At the r2SCAN+U level, K3Fe4O8 [P-4] shows a largest site-resolved magnetic moment of 3.65 μB, a magnetization of 0.05 T and a min(E$_{non}$-FM) − E$_{FM}$ of -237 meV per magnetic atom.
According to a test of r2SCAN+U's magnetic order (no splitting calculated), CoLi$_{6}$Cl$_{8}$ Suzuki phase has an average altermagnetic spin splitting (HSE06) of 0.000 eV.
According to r2SCAN, ScYLi$_{2}$O$_{4}$ [P2$_{1}$/m] has an average volume per atom of 11.3 Å³ per atom.
At the r2SCAN level, Ag5Fe3Al2S10 [Pm] shows an average volume per atom of 21.0 Å³ per atom.
According to r2SCANh, GeS$_{2}$O$_{8}$ [P2$_{1}$/c] has an average volume per atom of 11.4 Å³ per atom.
According to r2SCAN, Co$_{3}$La$_{2}$Rb$_{7}$ [R$\bar{3}$m] has a largest site-resolved magnetic moment of 1.53 μB, a magnetization of 0.05 T, an absolute value of the spin polarization at E$_{F}$ of 4 % and a min(E$_{non}$-FM) − E$_{FM}$ of 2 meV per magnetic atom.
According to r2SCAN, EuZrP2 [R-3m] has a shear modulus of elasticity of 62.8 GPa and a tensile modulus of 152 GPa.
At the a fit to the RPA's screening (on r2SCAN's bands) level, imiterite (HgAg$_{2}$S$_{2}$) [P2$_{1}$/c] shows a screening wavenumber of 1.33 Å⁻¹.
According to r2SCAN, marcasite CoS$_{2}$ has a formation energy of -0.46 eV atom⁻¹. Experiment gives CoS2 (pyrite, Pa-3) a formation enthalpy of -36.6 kcal/mol (298 K).
According to r2SCAN, ZnCuCa$_{2}$ [Amm2] has a volumetric mass density of 3.48 g/cm^3, an energy relative to competing phases of 4 meV/atom, a cohesive energy of the solid of 2.56 eV atom⁻¹ and an electronic DOS g(E$_{F}$) of 0.62 per eV per atom.
At the r2SCAN level, NaAlSi2N4 [P21] shows a computed direct band gap of 3.71 eV.
At the PBE level, BaMnNiAs2 [P4/nmm] shows a largest site-resolved magnetic moment of 3.38 μB, a magnetization of 0.00 T, an absolute value of the spin polarization at E$_{F}$ of 0.0 % and a min(E$_{non}$-FM) − E$_{FM}$ of -283 meV per magnetic atom.
At the r2SCAN level, L12 Ni3Ge [Pm-3m] shows a shear modulus of elasticity of 98.5 GPa and a tensile modulus of 256 GPa.
According to r2SCAN, Cr$_{2}$AlKO$_{8}$ [P$\bar{3}$m1] has an average volume per atom of 14.5 Å³ per atom.
According to r2SCAN, WMnSr$_{2}$O$_{6}$ [P2$_{1}$/c] has a volumetric mass density of 6.58 g/cm^3 and a cohesive energy of the solid of 5.97 eV atom⁻¹. In experiments on WMnSr2O6 (cubic, (NH4)3FeF6 type, Fm-3m), the density is 6.59 g/cm³ (calculated from lattice constant).
According to r2SCAN+rVV10, Hg2WO4 [C2/c] has a formation energy of -1.51 eV atom⁻¹. As measured, Hg2WO4 (phase not stated) has a formation enthalpy of -958 kJ/mol, or -1.42 eV/atom (298 K).
At the r2SCAN+rVV10 level, NbTlCs$_{2}$Te$_{4}$ [I$\bar{4}$2m] shows a volumetric mass density of 5.29 g/cm^3, an energy relative to competing phases of 29 meV/atom and a cohesive energy of the solid of 3.40 eV atom⁻¹.
According to r2SCAN, Al$_{4}$Na$_{3}$Si$_{2}$ [Imm2] (spin-restricted) has a volumetric mass density of 2.08 g/cm^3, a cohesive energy of the solid of 2.98 eV atom⁻¹ and an electronic DOS g(E$_{F}$) of 0.22 per eV per atom.
According to r2SCAN+U, FeCo$_{2}$Sr$_{3}$O$_{8}$ [Pmc2$_{1}$] has a largest site-resolved magnetic moment of 3.66 μB, a magnetization of 0.00 T and a min(E$_{non}$-FM) − E$_{FM}$ of -84 meV per magnetic atom.
According to r2SCAN, OsMn$_{3}$ [P4/mmm] has a volumetric mass density of 10.65 g/cm^3, a cohesive energy of the solid of 4.53 eV atom⁻¹ and an electronic DOS g(E$_{F}$) of 0.58 per eV per atom.
At the r2SCAN+U level, CrNaCs$_{2}$F$_{6}$ [Fm$\bar{3}$m] shows a computed direct band gap of 4.02 eV.
According to r2SCAN, Fe$_{4}$MnLi$_{3}$O$_{8}$ [P1] has a magnetization M of 0.00 Bohr magnetons per atom.
According to HSE06, Lu2WO6 [Aea2] has a magnetization M of 0.00 Bohr magnetons per atom.
At the r2SCAN level, CuLiO$_{2}$ [P6$_{3}$mc] shows a formation energy of -1.23 eV atom⁻¹.